r²SCAN molecular dynamics gives the recoil ejection of SiH from the surface of initially bare Si(100), with buckled dimers (p(2×2)), then modified (added H: 1.7 per nm²) (kick along the outward normal to the group SiH as a whole, which has 3 Si-Si bonds to the surface and whose Si lies 1.38 Å below the highest atom, 1.18 nm² cell at 0 K, one trajectory after a recoil of 9.505 eV) an upward displacement of the SiH after 74.69 fs of 3.50 Å, an upward displacement of the SiH after 94.27 fs of 4.03 Å, an upward displacement of the SiH after 114.07 fs of 4.55 Å and an upward displacement of the SiH after 131.67 fs of 5.01 Å.